Calculated properties

With CCSD(T) with measured sublimation enthalpies, we obtain for the reaction Ru(acac)2(CO)2(g) + 25/2 O2(g) → Ru(s) + 12 CO2(g) + 7 H2O(g) (acac: acetylacetonate) a ΔH_r at 298 K of -55.53 eV. With r2SCAN+rVV10, we obtain for one He atom in sp²-hybridized amorphous BN (at one cell's lowest site, centred 3.14 Å from the nearest atom of the undisturbed glass, closest contact He to B 3.14 Å, at rest) (remark: the glass is a bond-switching model) a net Bader charge of the helium atom of -0.01 e, a maximum host-atom displacement of 0.01 Å and a ΔE_strain of the amorphous host of 0.00 eV. With r2SCAN+rVV10, we obtain for a free-standing (110) film of 10 cation layers cut from rock salt (Fm-3m) MgO (2×2 cell, with 2 × (O added as a peroxide) on each face per 50 Å² cell) (remark: not checked against measurements) a layer-resolved ECoN averaged over both slab faces, cation layer 1 from the surface of 3.9, a layer-resolved ECoN averaged over both slab faces, cation layer 2 from the surface of 5.9, a layer-resolved ECoN averaged over both slab faces, cation layer 3 from the surface of 5.9, a layer-resolved ECoN averaged over both slab faces, cation layer 4 from the surface of 6.0 and a layer-resolved ECoN averaged over both slab faces, cation layer 5 from the surface of 6.0. With a collision-limit estimate on r2SCAN-D4//PBE0-D3(BJ), we obtain for the gas-phase reaction AlMe(NMe2)2 → Al(NMe2)2 + Me (remark: not checked against measurements) an upper bound on log10(k∞/s⁻¹) at 200 °C of -17.8, an upper bound on log10(k∞/s⁻¹) at 300 °C of -11.6 and an upper bound on log10(k∞/s⁻¹) at 400 °C of -7.2.